DFT results

At the r2SCAN+rVV10 level, GaCl3 adsorbed on a full inhibitor layer of aniline (bound by aniline + OH* → C6H6N* + H2O; 4.2 per nm²) on amorphous HfO2 film surface with an areal OH density of 6.7/nm² (A = 1.19 nm² per cell) (remark: one patch of a glass that a learned potential made) shows a shortest distance from the molecule's Ga to an inhibitor's C of 2.19 Å, a height of the precursor's Ga above the undisturbed layer's top heavy atom of 1.1 Å and a net Bader charge of the adsorbed molecule of -0.26 e. At the transition-state theory on rev-vdW-DF2//r2SCAN+rVV10 level, the reaction Al(iBu)3 → C12H26Al* + H* (by C-H scission; Al(iBu)3 = triisobutylaluminium) at a full inhibitor layer of butanethiol (bound by BuSH → C4H9S* + ½ H2; 6.1 per nm²) on W(110) (clean surface) (cell footprint 1.48 nm², gas pressure set to 10 Pa) (remark: not checked against measurements; from a constrained structure, not a true saddle; with estimated vibrations) shows a Arrhenius activation energy of the reaction from the adsorbed state (250 °C) of 5.05 eV, a log10 of the rate constant of the reaction from the adsorbed state in s⁻¹ (250 °C) of -36.9 and a log10 of the reaction probability per collision (250 °C) of -52.7. According to rev-vdW-DF2//r2SCAN+rVV10, the reaction AlH3(NMe3) → AlH2(NMe3)* + H* (AlH3(NMe3) = trihydrido(trimethylamine)aluminium) on bare (100) face of TiN (A = 1.16 nm² per cell) (remark: not checked against measurements; its electronic state is in doubt) has a reaction energy (from the separated reactants to the adsorbed products) of -0.94 eV. According to transition-state theory on rev-vdW-DF2//r2SCAN+rVV10, the reaction [C7H5O2]* + Ru(tmm)(CO)3 → [C7H5O2]Ru(tmm)(CO)2* + CO (Ru(tmm)(CO)3 = tricarbonyl(trimethylenemethane)ruthenium) at a full inhibitor layer of benzoic acid (bound by PhCOOH + OH* → C7H5O2* + H2O; 3.4 per nm²), less one molecule per cell, on amorphous SiO2 with 4.1 OH per nm² (1.45 nm² cell, gas at 10 Pa) (remark: not checked against measurements; an unconfirmed saddle; one patch of a glass that a learned potential made; the slab has a lower form; with estimated vibrations) has a Arrhenius activation energy of the reaction from the adsorbed state (250 °C) of 1.77 eV, a log10 of the rate constant of the reaction from the adsorbed state in s⁻¹ (250 °C) of -3.0, a log10 of the reverse rate constant in s⁻¹ (250 °C) of 8.4 and a log10 of the reaction probability per collision (250 °C) of -14.4. According to r2SCAN+rVV10, the reaction [C7H7N]H* + Ru(EtCp)2 → [C7H7N]Ru(EtCp)* + EtCpH (Ru(EtCp)2 = bis(ethylcyclopentadienyl)ruthenium) at a full inhibitor layer of p-toluidine (bound by toluidine → C7H8N* + ½ H2; 1.9 per nm²) on Ru(0001) (clean surface) (A = 1.57 nm² per cell) has a reacting H-C distance at the transition state of 1.20 Å, a reacting Ru-N distance at the transition state of 2.02 Å, a reacting N-H distance at the transition state of 1.58 Å, a reacting Ru-C distance at the transition state (shortest of 5) of 2.15 Å and a reacting Ru-C distance at the transition state (longest of 5) of 3.25 Å.